DFT results

compound & space group & theory & remark & result \\
\hline
monoclinic BaSn$_2$O$_3$ & C2/c, #15 & r²SCAN shifted to the HSE06 gap & - & computed onset above band gap 0.47 eV; onset of direct absorption at 10 per μm 2.55 eV; direct absorption at 589 nm 0.00 per μm; efficiency of an ideal solar cell 0.5 μm thick by direct absorption 13.7 % \\
rhombohedral Ti$_2$BiS & R$\bar{3}$m, #166 & r²SCAN & - & interband ε2 (3 eV) 15; interband ε2 (5 eV) 7.5 \\
tetragonal SrAg$_2$As$_2$ & P4/nmm, #129 & r²SCAN & - & permittivity at 633 nm (ε1) 6.1; permittivity at 633 nm (ε2) 4.5 \\
K3MnSc3Se8 & R-3m & r²SCAN+rVV10 & - & distance to the next valence band of its spin 0.00 eV \\
monoclinic TiRhPt$_3$ & C2/m, #12 & r²SCAN & - & volume 14.9 Å³/atom \\
rhombohedral Li$_4$Tb$_3$BiSe$_8$ & R$\bar{3}$m, #166 & r²SCAN shifted to the HSE06 gap & 4f levels left out & computed onset above band gap 0.35 eV; onset of direct absorption at 10 per μm 3.44 eV; direct absorption at 589 nm 0.00 per μm; efficiency of an ideal solar cell 0.5 μm thick by direct absorption 5.0 % \\
MgAl2Te4 & P-42m & HSE06 & - & computed band gap 2.34 eV \\
tetragonal LaBiOTe$_2$ & P4/nmm, #129 & r²SCAN+rVV10 & - & bulk modulus 54 GPa \\
hexagonal V$_3$SiS$_6$ & P6$_3$/mcm, #193 & r²SCAN & - & computed band gap 0.18 eV \\
hexagonal EuAuAs & P6$_3$/mmc, #194 & r²SCAN & - & mean Bader charge (Eu) 1.43 e; mean Bader charge (Au) -0.71 e; mean Bader charge (As) -0.72 e \\
monoclinic Ca$_2$Mg$_3$Pt$_2$In & Cm, #8 & r²SCAN & - & states at the Fermi level per eV per atom of its element (Ca 3d) 0.48; states at the Fermi level per eV per atom of its element (Pt 5d) 0.19; states at the Fermi level per eV per atom of its element (In 5s) 0.069; states at the Fermi level per eV per atom of its element (In 5p) 0.88 \\
Mn5Ti(PO4)6 & P1 & r²SCAN+U & - & formation energy -2.42 eV/atom \\